Calculated properties

formula	space group	theory	result
AcNiReO6	P312	r2SCAN+U	principal component of the electric field gradient at the rhenium site 0.50 ×10²¹ V/m²; EFG asymmetry parameter η at the Re site 0.00; magnitude of C_Q(Re) 23.5 MHz; Re NQR frequency ν_NQR (highest line) 7.05 MHz; principal component of the electric field gradient at the oxygen site 2.11 ×10²¹ V/m²; EFG asymmetry parameter η at the O site 0.25
BaRhN	P4_2/mmc	r²SCAN	principal component of the electric field gradient at the barium site -15.5 ×10²¹ V/m²; EFG asymmetry parameter η at the Ba site 0.00; magnitude of C_Q(Ba) 88.3 MHz; Ba NQR frequency ν_NQR (highest line) 44.1 MHz; principal component of the electric field gradient at the rhodium site -14.7 ×10²¹ V/m²; EFG asymmetry parameter η at the Rh site 0.24
InGaCl3	P2_1/c	r2SCAN+rVV10	principal component of the electric field gradient at the indium site 3.20 ×10²¹ V/m²; EFG asymmetry parameter η at the In site 0.69; magnitude of C_Q(In) 59.7 MHz; In NQR frequency ν_NQR (highest line) 9.56 MHz; principal component of the electric field gradient at the gallium site -9.71 ×10²¹ V/m²; EFG asymmetry parameter η at the Ga site 0.16
Rh2In2Ga	P4/mbm	r²SCAN	principal component of the electric field gradient at the rhodium site 3.98 ×10²¹ V/m²; EFG asymmetry parameter η at the Rh site 0.07; principal component of the electric field gradient at the indium site 12.9 ×10²¹ V/m²; EFG asymmetry parameter η at the In site 0.94; magnitude of C_Q(In) 240 MHz; In NQR frequency ν_NQR (highest line) 37.0 MHz
Y2Ag3SnSe6	C2/m	r²SCAN	principal component of the electric field gradient at the yttrium site 1.65 ×10²¹ V/m²; EFG asymmetry parameter η at the Y site 0.08; principal component of the electric field gradient at the tin site 0.94 ×10²¹ V/m²; EFG asymmetry parameter η at the Sn site 0.19
BaCm2O4	Pnma	r²SCAN	principal component of the electric field gradient at the barium site -6.55 ×10²¹ V/m²; EFG asymmetry parameter η at the Ba site 0.39; magnitude of C_Q(Ba) 37.4 MHz; Ba NQR frequency ν_NQR (highest line) 19.2 MHz
CaZn2AlSi	I-4m2	r²SCAN	principal component of the electric field gradient at the silicon site -2.04 ×10²¹ V/m²; EFG asymmetry parameter η at the Si site 0.00
Pb2(PO4)I	P2_1/c	r²SCAN	principal component of the electric field gradient at the phosphorus site -0.97 ×10²¹ V/m²; EFG asymmetry parameter η at the P site 0.51; principal component of the electric field gradient at the iodine site 15.6 ×10²¹ V/m²; EFG asymmetry parameter η at the I site 0.15; magnitude of C_Q(I) 260 MHz; I NQR frequency ν_NQR (highest line) 77.6 MHz
KMn8O16	P-1	r2SCAN+U	principal component of the electric field gradient at the potassium site 0.46 ×10²¹ V/m²; EFG asymmetry parameter η at the K site 0.74; magnitude of C_Q(K) 0.676 MHz; K NQR frequency ν_NQR (highest line) 0.368 MHz
BaScMgSn2	I-4m2	r²SCAN	principal component of the electric field gradient at the tin site -20.2 ×10²¹ V/m²; EFG asymmetry parameter η at the Sn site 0.84
BaRhPdSb2	P4/nmm	r²SCAN	principal component of the electric field gradient at the barium site 1.48 ×10²¹ V/m²; EFG asymmetry parameter η at the Ba site 0.00; magnitude of C_Q(Ba) 8.42 MHz; Ba NQR frequency ν_NQR (highest line) 4.21 MHz; principal component of the electric field gradient at the rhodium site -3.16 ×10²¹ V/m²; EFG asymmetry parameter η at the Rh site 0.00
ZnInSb2	I-42d	r2SCAN+rVV10	principal component of the electric field gradient at the zinc site -0.76 ×10²¹ V/m²; EFG asymmetry parameter η at the Zn site 0.00; magnitude of C_Q(Zn) 2.23 MHz; Zn NQR frequency ν_NQR (highest line) 0.670 MHz; principal component of the electric field gradient at the indium site 0.23 ×10²¹ V/m²; EFG asymmetry parameter η at the In site 0.00